DFT results

Zr3Cu4Si2 (P-62m), (11-20) surface by r2SCAN => surface energy σ 2.07 J m-2
BaPt3Cu2 (11-20) surface (P6/mmm) by r2SCAN => surface energy σ 1.48 J m-2
Sr24Hf5SiO36 (11-21) surface (P-3) by r2SCAN => surface energy σ 0.99 J m-2
hexagonal close-packed Zr (20-21) surface by r2SCAN => surface energy σ 1.79 J m-2 [observed: Zr (α (hcp), P63/mmc): mean surface energy 1.9 J/m²]
W2B (101) surface (I4/mcm) by r2SCAN => surface energy σ 3.51 J m-2
ZnHfN2 (P3m1), (10-12) surface by r2SCAN => surface energy σ 1.52 J m-2
SrIrGa3 (I4mm), (100) surface by r2SCAN => surface energy σ 0.99 J m-2
Hg3ZnSe4 (101) surface (I-42m) by r2SCAN => surface energy σ 0.28 J m-2
Mn5Ir (110) surface (Cmmm) by r2SCAN => surface energy σ 1.96 J m-2
Mg3MnTe4 (001) surface (I-42m) by r2SCAN+rVV10 => surface energy σ 0.60 J m-2
AlSbO3 (R3m), (01-15) surface by LDA => surface energy σ 1.13 J m-2
YNiPb (0001) surface (P63mc), NSP calculation by r2SCAN => surface energy σ 1.18 J m-2